Calculations on La$_2$Fe$_2$Co$_{12}$Zn$_3$ [R3m, No. 160] with r2SCAN yield a formation energy of -0.05 eV/atom.